{"formula": "SrAlSi", "sg": "P6_3/mmc", "xc": "r2SCAN meta-GGA", "states at the Fermi level per eV per atom of its element (Sr 4d)": 0.64, "states at the Fermi level per eV per atom of its element (Al 3p)": 0.28, "states at the Fermi level per eV per atom of its element (Si 3p)": 0.17}
{"formula": "Zr2O", "sg": "P312", "xc": "r2SCAN meta-GGA", "electrons per atom (filled shells, Zr 4d)": 2.8, "band centre from the Fermi level (filled shells, Zr 4d) [eV]": -2.13, "electrons per atom (filled shells, O 2p)": 4.8, "band centre from the Fermi level (filled shells, O 2p) [eV]": -7.13}
{"formula": "Y3ONSe2", "sg": "C2/m", "xc": "r2SCAN meta-GGA", "mean electron mass [electron masses]": 1.10}
{"formula": "LaAg7Al5", "sg": "Imm2", "xc": "r2SCAN meta-GGA", "mean Bader basin volume (La) [Å³]": 21.7, "mean Bader basin volume (Ag) [Å³]": 21.0, "mean Bader basin volume (Al) [Å³]": 13.0}